formula & system & method & r(C···H) of the scissile bond in the transition structure [angstrom] & TS imaginary mode frequency with a frozen slab (absolute value) [cm⁻¹] & net atomic Bader charges summed over the adsorbate in the transition state [e] & zero-point energy contribution to the forward activation barrier [eV] \\
\hline
the reaction Rh(Me-amd)(CO)2* → Rh(CH3NC(CH3)NCH2)(CO)2* + H* on Rh(111) precovered with 10.2 Si per nm² & 1.57 nm² cell, Me-amd: N,N'-dimethylacetamidinate & rev-vdW-DF2 & 1.83 & 684 & -1.15 & -0.18 \\
the reaction CCCH2CH2CHO* → CCCH2CH2CO* + H* on Ir(100) & - & rev-vdW-DF2 & 1.39 & 288 & -0.89 & -0.06 \\